First-principles data

compound; symmetry; case; method; remark; result
tantalum diarsenide; C2/m; shear strain of +0.75% between the [010] and [001] directions; DFT-LDA; -; "total energy per atom referenced to zero strain 0.353 meV atom⁻¹; shear stress 0.860 GPa"
FePSe; P21/c; uniaxial strain ∥ [001]: +0.75%; r2SCAN meta-GGA; -; "total energy per atom referenced to zero strain 0.822 meV atom⁻¹; stress along the uniaxial loading direction (positive for tension) 2.543 GPa"
Ti2Zr2O; P4/mmm; ε_biax = +1.6% in the (110) plane, all other strains zero; MACE-MPA-0 (machine-learned potential); -; "total energy per atom referenced to zero strain 8.238 meV atom⁻¹; ⟨σ_∥⟩ (tension positive) 4.727 GPa"
AISe; P42/m; uniaxial strain ∥ [100]: -0.5%; r2SCAN meta-GGA; -; "total energy per atom referenced to zero strain 0.045 meV atom⁻¹; stress along the uniaxial loading direction (positive for tension) -0.051 GPa"
B-ditantalum pentoxide; -; uniaxial strain ∥ [100]: -3%; r2SCAN meta-GGA; -; "total energy per atom referenced to zero strain 9.750 meV atom⁻¹; stress along the uniaxial loading direction (positive for tension) -8.407 GPa"
AgCdGaTe2Se; Cc; +3% biaxial strain in the (100) plane, other dimensions held; r2SCAN meta-GGA; doubtful: two programs disagree under PBEsol; total energy per atom referenced to zero strain 16.69 meV atom⁻¹
3R-copper indium oxide; -; shear strain of +2.25% between the [0001] and [11-20] directions; PET-OMat-S+D3(BJ) (machine-learned potential); -; "total energy per atom referenced to zero strain 0.463 meV atom⁻¹; shear stress 0.510 GPa"
Ni3In2Se2; R-3m; uniaxial strain ∥ [1-100]: +0.5%; PET-OMAD-S (machine-learned potential); -; "total energy per atom referenced to zero strain 0.118 meV atom⁻¹; stress along the uniaxial loading direction (positive for tension) 0.449 GPa"
Sc2SbSe; R-3m; biaxially strained by -1.2% in the (11-20) plane; MACE-MPA-0 (machine-learned potential); -; "total energy per atom referenced to zero strain 2.663 meV atom⁻¹; ⟨σ_∥⟩ (tension positive) -1.583 GPa"
TiRuAl; Amm2; under uniaxial strain of +3% in the [001] direction, other dimensions fixed; PET-OMAD-S (machine-learned potential); -; "total energy per atom referenced to zero strain 10.49 meV atom⁻¹; stress along the uniaxial loading direction (positive for tension) 7.248 GPa"
Ti2V2C3; C2/m; ε_biax = -2.25% in the (001) plane, all other strains zero; GFN1-xTB (tight binding); -; "total energy per atom referenced to zero strain 15.00 meV atom⁻¹; ⟨σ_∥⟩ (tension positive) -12.29 GPa"
scandium digermanide; Cmcm; shear strain of +1.12% between the [100] and [001] directions; PET-MAD-S 1.6 (machine-learned potential); -; "total energy per atom referenced to zero strain 0.532 meV atom⁻¹; shear stress 0.818 GPa"
TiFe4In; F-43m; ε_biax = +2.4% in the (111) plane, all other strains zero; MACE-MPA-0 (machine-learned potential); -; "total energy per atom referenced to zero strain 16.28 meV atom⁻¹; ⟨σ_∥⟩ (tension positive) 7.680 GPa"
Sn2As2Te5; P-3m1; biaxially strained by -1.5% in the (0001) plane; r2SCAN+rVV10; -; "total energy per atom referenced to zero strain 3.507 meV atom⁻¹; ⟨σ_∥⟩ (tension positive) -1.266 GPa"
Sr2MgPd4Sb3; P-4m2; +1.2% biaxial strain in the (100) plane; DFT (PBEsol); doubtful; total energy per atom referenced to zero strain 2.917 meV atom⁻¹
beta-cristobalite SiO2; I-42d; -2.4% biaxial strain in the (100) plane; r2SCAN meta-GGA; -; "total energy per atom referenced to zero strain 6.545 meV atom⁻¹; ⟨σ_∥⟩ (tension positive) -2.536 GPa"